Simulation summary

one-shot HSE06 on r²SCAN+rVV10 orbitals and geometries gives an M-phase (P21/c) Hf$_{0.5}$Zr$_{0.5}$O$_{2}$ (010) film with 6 layers of metal ions and vacuum on both sides (ordered in alternate Hf and Zr planes, lattice relaxed in the film plane, areas from the initial cut, zero adsorbate coverage) (remark: this method missed its lab check; the k-mesh can miss a band edge) an ionisation energy (from the bulk band edge, face with the higher vacuum level) of 8.89 eV and an ionisation energy (from the bulk band edge, face with the lower vacuum level) of 8.86 eV.

CCSD(T)//ωB97X-D3(BJ) gives F⁻ formation from gaseous SiFI by electron-induced ion-pair dissociation, leaving SiI⁺ (remark: not checked against measurements) a thermochemical threshold energy at 0 K of 9.95 eV.

HSE06 + Boltzmann transport with a constant relaxation time predicts that Ni$_{4}$Sc$_{3}$Ge$_{4}$ [Immm] (relaxed using the r2SCAN functional, a the shortest axis and c the longest) (remark: the same calculation in r2SCAN missed its lab check on Hall coefficients for a constant mean free path) has an ordinary weak-field Hall coefficient at 295 K (negative if electron-like) (field along a) of 1.64 ×10⁻¹⁰ m³/C, an ordinary weak-field Hall coefficient at 295 K (negative if electron-like) (field along b) of 0.992 ×10⁻¹⁰ m³/C, an ordinary weak-field Hall coefficient at 295 K (negative if electron-like) (field along c) of 3.07 ×10⁻¹⁰ m³/C and an ordinary weak-field Hall coefficient at 295 K (negative if electron-like) (averaged over directions) of 1.90 ×10⁻¹⁰ m³/C.

ωB97M-V//ωB97X-D3(BJ) gives non-resonant production of the fragment ion pair Ru⁻ + PH$_{3}$⁺ by electron impact on gaseous Ru(PH$_{3}$) (remark: not checked against measurements; a species has a lower, rearranged form; an atom's spin-orbit lowering may be too small) a thermochemical threshold energy at 0 K of 10.16 eV.

r²SCAN+rVV10 predicts that a wurtzite-phase AlN(0001) layer between two molybdenum (110) contacts held at the same potential (10 cation layers, mismatch taken up by straining the bcc Mo, abrupt interfaces, no domain walls) (remark: the same calculation in HSE06 missed its lab check) has an electron barrier (interface that the polarization points away from) of 2.28 eV, an electron barrier (interface that the polarization points toward) of 2.92 eV, a hole barrier (interface that the polarization points away from) of 2.67 eV and a hole barrier (interface that the polarization points toward) of 2.02 eV.

HSE06-D3//r²SCAN+rVV10 gives HBr/wz-ZnO(10$\bar{1}$0), hydroxylated (terminal OH: 3.0 nm⁻², bridging OH: 3.0 nm⁻², H$_{2}$O: 3.0 nm⁻²) (coverage 0.75 per nm², reacted: split into Br (unbound) and H (on O), 1 Br-H bond opened) (remark: not checked against measurements) a reactive adsorption energy from the gas (negative if exothermic) of -1.48 eV.

LDA gives orthorhombic Pca2_1 HfO$_{2}$ with Gd and Sc on 6.25% and 6.25% of the cation sites and compensating V_O on 3.12% of the O sites (σ = 0, Hf$_{28}$Gd$_{2}$Sc$_{2}$O$_{62}$ SQS (one configuration), monodomain, direction 1 = longest axis, direction 3 = +P defined from the fluorite structure) (remark: not checked against measurements) an elastic constant C44 of 81 GPa, an elastic constant C55 of 81 GPa and an elastic constant C66 of 113 GPa.

rev-vdW-DF2 gives cyclo[CCHCH(O)CHCHCH]* → CHCCHCHCHCHO* on Ru(0001) a C-C distance in the transition state (breaking bond) of 2.14 Å, a magnitude of the transition state's imaginary frequency (rigid slab) of 454 cm-1, a net Bader charge on the adsorbate in the transition state of -0.93 e and a zero-point correction to the forward barrier of -0.10 eV.